[PET-MAD-S 1.6 (machine-learned potential)] Cd4S2SeTe (space group P3m1, No. 156) (remark: without LO-TO splitting): highest zone-center phonon = 290 cm-1
[PET-MAD-S 1.6 (machine-learned potential)] Zr3TaAl2C2 (space group P-3m1) (remark: without LO-TO splitting): highest zone-center phonon = 597 cm-1
[PET-OMAD-S (machine-learned potential)] Ru5RhPt2 (space group P3m1) (remark: without LO-TO splitting): highest zone-center phonon = 269 cm-1
[rVV10] AgC2N3 (space group Cmcm, No. 63) (remark: without LO-TO splitting): highest zone-center phonon = 2323 cm-1
[r2SCAN] CsGeBiBr6 (space group P312, No. 149) (remark: without LO-TO splitting): highest zone-center phonon = 173 cm-1
[PBEsol] Mg-Sc-Fe compound MgSc2Fe (space group P4/mmm, No. 123), (001)-plane biaxial strain: -2% (remark: without LO-TO splitting): highest zone-center phonon = 279 cm-1
[MACE-MPA-0 (machine-learned potential)] Ru-Rh-Pt compound Ru3RhPt2 (space group P3m1, No. 156) (remark: without LO-TO splitting): highest zone-center phonon = 228 cm-1
[MACE-MPA-0 (machine-learned potential)] Pb4N2BrI (space group R-3m, No. 166) (remark: without LO-TO splitting): highest zone-center phonon = 290 cm-1
[SevenNet-l3i5 (machine-learned potential)] Rb4NaLiB2P4 (space group Cm, No. 8) (remark: without LO-TO splitting): highest zone-center phonon = 1072 cm-1
[SevenNet-l3i5 (machine-learned potential)] Mn2Ni5Co (space group P3m1) (remark: without LO-TO splitting): highest zone-center phonon = 375 cm-1
[MACE-MPA-0 (machine-learned potential)] Cs2Cu2HfTe4 (cesium copper hafnium telluride) (space group C222, No. 21) (remark: without LO-TO splitting): highest zone-center phonon = 182 cm-1
[PET-MAD-S 1.6 (machine-learned potential)] Pb2HfZrF12 (lead hafnium zirconium fluoride) (space group C222, No. 21) (remark: without LO-TO splitting): highest zone-center phonon = 565 cm-1
[Stillinger-Weber (force field)] Hg5S2Te3 (space group I-4m2, No. 119) (remark: without LO-TO splitting): highest zone-center phonon = 329 cm-1
[SevenNet-0 (machine-learned potential)] Nb2WHfO8 (space group Cmmm) (remark: doubtful: it relaxed to a cell whose proportions differ from the given one's by over 8%; without LO-TO splitting): highest zone-center phonon = 625 cm-1
[HSE06] ScIrRuB2 (space group I-4m2) (remark: without LO-TO splitting): highest zone-center phonon = 543 cm-1
[SevenNet-0 (machine-learned potential)] Mg2ZrSnN4 (magnesium zirconium tin nitride) (space group P2/m, No. 10) (remark: without LO-TO splitting): highest zone-center phonon = 580 cm-1